Simulation summary

Q: What does PET-OMAD-S (machine-learned potential) give for TaAlO$_{4}$ [No. 13]?
A: The Hill-averaged shear modulus G$_{H}$ is 100.9 GPa, the VRH-averaged elastic modulus E is 261.8 GPa, the Hill-averaged Poisson ratio is 0.298, the longitudinal sound velocity v$_{l}$ (polycrystalline) is 6.842 km s⁻¹, the transverse sound velocity v$_{t}$ of the polycrystalline aggregate is 3.672 km s⁻¹ and the Debye characteristic temperature from elastic data is 565.5 K.

Q: What does DFT-PBEsol give for GaIn$_{4}$AsSb$_{4}$ [No. 44]?
A: The Hill-averaged shear modulus G$_{H}$ is 22.70 GPa, the VRH-averaged elastic modulus E is 58.54 GPa, the Hill-averaged Poisson ratio is 0.289, the empirical Vickers hardness estimate is 3.427 GPa, the longitudinal sound velocity v$_{l}$ (polycrystalline) is 3.682 km s⁻¹ and the transverse sound velocity v$_{t}$ of the polycrystalline aggregate is 2.004 km s⁻¹.